DFT (r2SCAN) predicts that an O atom (bonded to 1 In and 2 Ga; 1.95 Å from the defect) at interstitial H (charge -1; as a hydroxyl; nearest metals Zn at 2.4 Å, Zn at 2.5 Å, Ga at 2.5 Å, Ga at 2.5 Å and In at 2.8 Å) in amorphous InGaZnO4 (remark: such values missed their lab check; a learned potential made the glass; metals trap two of the electrons, and in HSE06 such forms are almost never as stable as charge +1) has a ¹⁷O quadrupolar coupling constant C_Q of 4.72 MHz and an electric-field-gradient (EFG) asymmetry η of 0.24.